compound & symmetry & case & functional & result \\
\hline
monoclinic Ba$_{4}$Zn$_{2}$PNAs$_{2}$ & Pm & - & r²SCANh & calculated E$_{gap}$ 1.22 eV \\
tetragonal SrTa$_{2}$O$_{6}$ & P4/mmm & neutral vacant tantalum site (VTa), 36-atom simulation cell & HLE16 & total magnetic moment per cell 1 Bohr magnetons; highest spin magnetic moment among all atomic sites 0.347 Bohr magnetons \\
Pb3ZrTiSnO9 & Cm & - & MACE-MPA-0 (machine-learned potential) & volume 14.5 Å^3/atom \\
Ga2PSb & P3m1 & (11-20) surface, 6.1 Å film & HSE06 & calculated smallest direct gap 1.186 eV \\
rhombohedral Sc$_{2}$Te$_{3}$ (11$\bar{2}$0) & R$\bar{3}$ & t$_{film}$ = 10.6 Å & HISS & VBM depth below vacuum 6.27 eV \\
orthorhombic In$_{5}$AlP$_{4}$Sb$_{2}$ & Pmm2 & neutral antisite aluminum on the antimony sublattice (AlSb), 24-atom simulation cell & r2SCAN & average displacement of first-nearest-neighbor atoms away from the defect site -0.095 Å; maximum host-atom displacement 0.182 Å \\
monoclinic Cu$_{2}$InAlS$_{2}$Se$_{2}$ (100) & C2 & t$_{film}$ = 5.5 Å & HSE06 & mean nearest-neighbour (NN) spacing 2.324 Å; extent of the slab's atomic coordinates along the surface normal 5.470 Å; min. internuclear distance 2.185 Å \\
tetragonal Cr$_{8}$Ru (110) & I4/mmm & t$_{film}$ = 18.1 Å & PBEsol & work function φ 5.03 eV \\